[DFT-HSE06] IrRu5V2 in Amm2, No. 38, neutral point defect Ru_V (site 2 of 2), pure-element reservoirs, 32-atom supercell (remark: doubtful: it includes the strain energy of another functional's geometry): ΔEf = 0.42 eV
[BEEF-vdW] SeSr6Te5 in C2/m, No. 12 (remark: doubtful: it includes the strain energy of another functional's geometry): E_form = -1.84 eV per atom